When an O vacancy near the interface of amorphous HfO2 on amorphous InGaZn4O7 (4.0 Å into the amorphous InGaZn4O7 from interface 1, at a site bonded to 1 In + 3 Zn, Fermi level at the VBM of amorphous InGaZn4O7, against O2 molecules) is calculated with HISS (remark: one site in one model; a nearby site is lower; a lower state of another sort isn't counted; not converged with the cell's size; a lower structure may be missing; not checked against measurements), the defect formation energy in charge state +2 is -2.60 eV.

We ran ωB97X-D3(BJ) on the product complex of the gas-phase protolysis Cu(iPr-amd) + CH3OH → Cu(CH3O) + HiPr-amd (singlet; HiPr-amd: N,N'-diisopropylacetamidine, iPr-amd: N,N'-diisopropylacetamidinate) and found that its copper–nitrogen distance for the bond that the reaction cleaves is 1.91 Å, its MBO(Cu–N) for the bond broken during the reaction is 0.60, its hydrogen–oxygen distance for the bond that the reaction cleaves is 5.52 Å, its MBO(H–O) for the bond broken during the reaction is 0.00, its separation of the copper and oxygen atoms between which the reaction forms a bond is 1.81 Å and its copper-oxygen bond order from Mayer analysis for the bond that the reaction forms is 0.86.

We ran GGA-PBEsol on a freestanding 0.43-nm-thick (10-10)-oriented thin film of Co (cobalt) in P63/mmc (4-atomic-layer slab, Co termination on both sides, each cut 0.71 Å above the adjacent layer, 300 K, current ∥ [0001]) (remark: not checked against measurements) and found that its ballistic conductance per unit width is 7.03 G₀/nm, its area-specific ballistic conductance G_bal/A is 1.28 ×10¹⁵ S/m², its ballistic conductance per unit area relative to bulk is 0.925, its σ/σ_bulk in the constant relaxation time approximation with τ = τ_bulk is 0.855 and its majority-spin ballistic conductance fraction G_maj/(G_maj + G_min) is 32 %.

We ran ωB97X-D3(BJ) on gaseous GaH2(SiMe3) (name: dihydrido(trimethylsilyl)gallium) and found that its ZPE correction is 3.397 eV.

When one Pd atom on free-standing monolayer 1H-MoS2 with O in place of both S atoms of one column (where it lands) is calculated with r2SCAN+rVV10 (remark: this method missed its lab check), the magnitude of z relative to the sheet midplane is 2.86 Å.

We ran r2SCAN+rVV10 on r2SCAN geometries on K interstitial in a-InGaZnO4 (+1 charge state, average over supercells) (remark: not checked against measurements; a learned potential made the glass; a lower path may be missing) and found that its overall barrier to travel 10 Å from the most stable position is 3.04 eV.

We ran HSE on polar o-Hf0.5Zr0.5O2 co-doped on the cation sublattice with Sc (6.25%) and W (3.12%) (cell and ions relaxed to zero stress, single Zr15Hf14Sc2WO64 SQS cell) (remark: not checked against measurements) and found that its one third of the trace of the optical dielectric tensor is 4.59.

We ran transition-state theory on HSE06-D3(BJ)//r2SCAN+rVV10 on the reaction O-H* + HfCp(NMe2)3 → O-Hf(C5H5)(NMe2)2* + HNMe2 (HfCp(NMe2)3 = (cyclopentadienyl)tris(dimethylamido)hafnium) at a full inhibitor layer of benzotriazole (bound by benzotriazole + OH* → C6H4N3* + H2O; 2.1 per nm²), less one molecule per cell, on amorphous SiO2 with 4.1 OH per nm² (1.45 nm² cell, gas at 10 Pa) (remark: not checked against measurements; from a constrained structure, not a true saddle; one patch of a glass that a learned potential made; the reference layer relaxed to a lower form; the slab has a lower form; with estimated vibrations) and found that its kB T² d ln k/dT for the reaction from the adsorbed state at 250 °C is 0.11 eV, its log10[k(250 °C)/s⁻¹] for the adsorbed precursor state reacting is 9.1, its log10(k_rev/s⁻¹) at 250 °C is 6.8 and its log10 of the reactive sticking coefficient at 250 °C is -1.3.

When CH3NCH* → CH2NCH* + H* on the Al-terminated θ-CuAl2(001) surface is calculated with harmonic transition-state theory on r2SCAN+rVV10//rev-vdW-DF2 (remark: the same calculation in rev-vdW-DF2 missed its lab check on barriers), the log10 of the forward rate constant in s⁻¹ at 200 °C is 3.3, the log10 of the forward rate constant in s⁻¹ at 300 °C is 4.9, the log10 of the forward rate constant in s⁻¹ at 400 °C is 6.0 and the base-10 logarithm of the per-site reverse rate constant in s⁻¹ at 300 °C and unit coverages is 7.7.

When the gas-phase dissociative ionization e⁻ + SiH3(OtBu) → SiH3⁺ + OtBu + 2 e⁻ is calculated with ωB97M-V//ωB97X-D3(BJ) (remark: not checked against measurements), the thermodynamic threshold energy at 0 K is 12.73 eV.

When gaseous (SiCl3)2O⁻ (doublet, anion of: hexachlorodisiloxane) is calculated with ωB97X-D3(BJ), the Si-Cl bond length (min.) is 2.037 Å, the maximum bond length d_max(Si–Cl) is 2.262 Å, the Si-O bond length (min.) is 1.581 Å and the maximum bond length d_max(Si–O) is 1.686 Å.

We ran r2SCAN on r2SCAN+rVV10 geometries on a slab model of the orthorhombic Pca21 ZrO2 (001) surface (free-standing, 8 cation layers) (c-axis polarization, per 27 Å² cell: 1 extra OH⁻ on the positive side, 1 extra H⁺ on the negative side) (remark: not checked against measurements; rough, as the bare film leaves this phase) and found that its total-energy change per pair of compensating surface charges, relative to the bare film, with H2O consumed (negative if favored) is -0.908 eV.

We ran LAK + Boltzmann transport with a constant relaxation time on HgIn in R-3m (relaxed using the r2SCAN functional) (remark: the same calculation in r2SCAN missed its lab check on Hall coefficients for a constant mean free path) and found that its ordinary low-field Hall coefficient RH for B ∥ a at 295 K (negative for electrons) is -0.436 ×10⁻¹⁰ m³/C, its 295 K low-field ordinary Hall coefficient (B along c, electrons negative, holes positive) is -0.386 ×10⁻¹⁰ m³/C and its 295 K ordinary Hall coeff. (low field, avg. over directions, − for electrons, + for holes) is -0.419 ×10⁻¹⁰ m³/C.

We ran ωB97M-V//r2SCAN+rVV10 with a CCSD(T) cluster correction on the reaction PH3(g) + H* → PH2* + H2(g) (exchange with a surface group; the two bonds swap partners) at a surface Ge atom next to Si on Si(001)-2x1:H (surface cell area 2.36 nm²) (remark: not checked against measurements) and found that its activation barrier from the adsorbed state is 2.57 eV, its ETS relative to separated reactants is 2.29 eV, its energy barrier of the reverse surface reaction, from adsorbed products is 2.61 eV and its overall activation energy, largest rise from any state to a later one, with desorption included is 2.57 eV.

We ran rev-vdW-DF2 on Sb substituting for one Ta atom at a depth of 1.2 Å in Si-terminated TaSi2(10-12) (off-site relaxation of Sb) (remark: this method missed its lab check on pure metals) and found that its formation energy of substitutional Sb at the Ta site relative to SbH3(g) − 3/2 H2(g) and Ta(s) is 0.18 eV.

We ran HISS on Ir in an interstitial position in zinc-blende gallium arsenide (μ_tot(q = +2) = 1 μB, μ_tot(q = +1) = 2 μB) (remark: the spin is unsure; this method missed its lab check) and found that its (2+/+) double donor level above the valence band is 0.16 eV and its (2+/+) double donor level below the conduction band is 1.56 eV.